Computed values

## HfSiO4 (I41/amd), Mn on Hf's site, charge 0, spin 3/2, about C2v symmetry, nucleus: Si with 4 O at 1.63 to 1.64 Å, 3.68 Å from the atom with the most spin, mean of 2 alike
r2SCAN on HSE06 geometries results
net spin on the atom (in its Voronoi cell): 0.004 electrons

## Al3Sc (Pm-3m), L12 structure, in tension along [221], other stresses relaxed
r²SCAN results
stiffness of the softest long-wavelength acoustic wave (at 15% tensile strain): 7.0 GPa

## alpha-quartz GeO2 (P3121), Al on Ge's site, charge 0, spin 1/2, about C1 symmetry, nucleus: Ge with 4 O at 1.71 to 1.75 Å, 3.48 Å from the atom with the most spin
HSE06 results
remark: HSE06, which gave the structure, may spread the hole too far
quadrupole coupling eQVzz/h of ⁷³Ge: 17.0 MHz
field-gradient asymmetry η: 0.58
net spin on the atom (in its Voronoi cell): -0.001 electrons
net p spin on the atom (in its PAW sphere): -0.001 electrons

## periclase (magnesia), Ga–Sc defect pair (GaMg–ScMg), charge -1, spin 1/2, about C2v symmetry, nucleus: O with 5 Mg at 2.07 to 2.12 Å and 1 Sc at 2.32 Å, 2.32 Å from the atom with the most spin, mean of 2 alike
HSE06 results
isotropic ¹⁷O hyperfine coupling a: 1.10 MHz
axial ¹⁷O hyperfine coupling b (A∥ = a + 2b): -0.83 MHz
quadrupole coupling eQVzz/h of ¹⁷O: 0.36 MHz
field-gradient asymmetry η: 0.04
net spin on the atom (in its Voronoi cell): 0.010 electrons

## zinc blende gallium(III) arsenide, Ga–vacancy defect pair (GaAs–VAs), charge +2, spin 1/2, about Cs symmetry, nucleus: Ga with 4 Ga at 2.35 to 2.46 Å, part of the defect and with the most spin
HSE06 results
remark: probably depends on the cell's size
net spin on the atom (in its Voronoi cell): 0.227 electrons
net s spin on the atom (in its PAW sphere): -0.002 electrons
net p spin on the atom (in its PAW sphere): 0.205 electrons
net d spin on the atom (in its PAW sphere): 0.011 electrons

## hydrolytic Si-O bond scission of SiF$_{3}$-OPO(OH)$_{2}$ (PSG cluster) in water, assisted by H$_{3}$PO$_{4}$, microsolvated by 3 extra waters, 1 mol/L etchant, associative route
ωB97M-V/SMD//B3LYP-D4 results
remark: this method missed its lab check
gas-phase electronic part of the Gibbs energy barrier at 25 °C: 30.9 kJ/mol
continuum solvation part of the Gibbs energy barrier at 25 °C: 8.8 kJ/mol
zero-point part of the Gibbs energy barrier at 25 °C: 2.3 kJ/mol
thermal enthalpy part of the Gibbs energy barrier at 25 °C: -3.4 kJ/mol
entropic (-TΔS) part of the Gibbs energy barrier at 25 °C: 5.1 kJ/mol

## amorphous oxide with a metal composition of In:Ga:Zn = 2:1:3, Zn atom (bonded to 4 O; 3.26 Å from the defect) at an O vacancy (charge 0; the missing O was bonded to 2 In, 1 Ga and 1 Zn; nearest metals In at 2.3 Å, In at 2.4 Å, Zn at 2.5 Å, Ga at 3.0 Å and Zn at 3.2 Å)
LAK on r2SCAN geometries results
remark: such values missed their lab check; a learned potential made the glass; the sign means little, as η is near 1
quadrupole coupling C_Q of ⁶⁷Zn: -28.4 MHz

## bulk MnCl2 (R-3m), etch reaction MnCl2(s) + 2 PF3(g) → MnCl2(PF3)2(g)
ωB97M-V//r2SCAN+rVV10 results
remark: only r2SCAN+rVV10 has a lab check's verdict
overall reaction energy per atom removed: 1.94 eV

## amorphous In-Ga-Zn oxide (In:Ga:Zn = 2:1:1), In atom (bonded to 6 O; 4.00 Å from the defect) at interstitial H (charge -1; as a hydroxyl; nearest metals Zn at 2.6 Å, Ga at 2.7 Å, In at 2.7 Å, In at 2.7 Å and Zn at 3.1 Å)
HSE06 on r2SCAN geometries results
remark: such values missed their lab check, which had only other elements; a learned potential made the glass; it may ionize in a larger cell; metals trap two of the electrons, and in HSE06 such forms are almost never as stable as charge +1
quadrupole coupling C_Q of ¹¹⁵In: -102 MHz

## amorphous oxide with a metal composition of In:Ga:Zn = 2:3:1, In atom (bonded to 5 O; to 6 O without the defect; 2.50 Å from the defect) at an O vacancy with one H 3.0 Å away (charge -1; as H on metal; the missing O was bonded to 2 Ga and 1 Zn; the metals nearest to the vacant site are Zn at 1.8 Å, In at 2.0 Å, In at 2.5 Å, Ga at 3.3 Å and Ga at 3.5 Å)
LAK on r2SCAN geometries results
remark: such values missed their lab check, which had only other elements; a learned potential made the glass; metals trap two of the electrons, and in HSE06 such forms are almost never as stable as charge +1; includes a lasting rearrangement of the glass
quadrupole coupling C_Q of ¹¹⁵In: 200 MHz

## cubic yttrium(III) oxide (Ia$\bar{3}$, #206), Y-site Co (CoY), 6-fold O-coordinated Y site, mean distance 2.28 Å, total magnetic moment 5 μB for q = +3 and 6 μB for q = +2
HSE06 results
remark: the same atoms are lower as another defect; may be a broken-symmetry spin state; the spin is unsure
mass-weighted displacement ΔQ between the charge states (+3/+2): 2.84 amu^½ Å
largest displacement of an atom between the charge states (+3/+2): 0.23 Å

## a free-standing (100) film of 6 cation layers cut from antipolar orthorhombic (Pbca) Hf0.5Zr0.5O2, indexed on a 10.0 × 5.2 × 5.1 Å cell, Hf and Zr in alternate planes, with 1 × (O added as a peroxide) on each face per 27 Å² cell
r2SCAN+rVV10 results
remark: not checked against measurements; the k-mesh can miss a band edge
ionisation energy (mean of both faces): 7.20 eV
electron affinity (mean of both faces): 3.15 eV
computed band gap (counting any surface states): 4.0 eV

## SiO$_{2}$(101) (α-cristobalite, 4.9 single silanols/nm²), band of the Si-O stretch of OH bonded to Si (mixed with the motion of the slab's own bonds; 2 modes per cell) at the reacting site after the step O-MoCl4* + SiH4 → O-MoHCl3* + SiH3Cl (earlier: MoCl5 binds at O-H and loses Cl as HCl), supercell cross-section 1.6 nm²
PBEsol results
remark: the product may have lower forms
mean length of the stretching bonds: 1.631 Å

## GaN(0001), with three F for every four top Ga atoms, ligand transfer F* + SiCl2(CH3)2 → Cl* + SiFCl(CH3)2, which hands Cl to a top Ga atom (originally bonded to 3 N and 3 F), 1.40 nm² cell
r2SCAN+rVV10 results
remark: other bonds change too; the polar slab has an unscreened field
Cl-Ga distance at the transition state (a bond that the reaction forms): 2.25 Å
Si-F distance at the transition state (a bond that the reaction forms): 2.04 Å
Si-Cl distance at the transition state (a bond that the reaction breaks): 2.54 Å
lower bound on the transition state's imaginary frequency: 86 cm-1

## amorphous Ga-Zn oxide (Ga:Zn = 2:1), O atom (neighbours Ga at 1.83 Å (which has 4 O), Ga at 1.89 Å (4 O), Ga at 1.91 Å (5 O)), defect-free, quenched sample 7, 1 eV broadening, energy scale calibrated to ZnO's measured peak
r2SCAN with half a core hole results
remark: such values missed their lab check; a learned potential made the glass
onset of the O K-edge absorption (where the cross-section reaches 0.25 Mb): 533.34 eV
centroid of the O K-edge absorption (over 528 to 548 eV): 539.33 eV
peak energy of the O K-edge absorption (1st of 2 peaks): 535.9 eV
peak energy of the O K-edge absorption (2nd of 2 peaks): 540.3 eV

## o-hafnium dioxide (Pca2$_{1}$, #29), C–La defect pair (CO–LaHf), charge +1, at a 4-fold site of O, C1 symmetry, local vibrational mode: the only one
RPBE at r2SCAN's lattice results
remark: its lab check passed, but had no case like this
harmonic wavenumber: 853 cm-1